DFT results

Calculations on Ga2In2As3P at +1.9% strain with golden rule with model ε(q) on k·p from HSE with spin-orbit coupling, exact exchange interpolated by composition yield a common logarithm of the Auger coefficient for the direct eeh process of -29.96 cm⁶/s and a log10 of the direct Auger recombination coefficient for holes of -28.33 cm⁶/s. With golden rule with model ε(q) on k·p from HSE with spin-orbit coupling, exact exchange interpolated by composition, we obtain for GaSb at −1.2% strain a common logarithm of the Auger coefficient for the direct eeh process of -32.21 cm⁶/s. Calculations on InAs at +0.5% strain with golden rule with model ε(q) on k·p from HSE with spin-orbit coupling, exact exchange interpolated by composition yield a common logarithm of the Auger coefficient for the direct eeh process of -26.67 cm⁶/s and a log10 of the direct Auger recombination coefficient for holes of -27.87 cm⁶/s.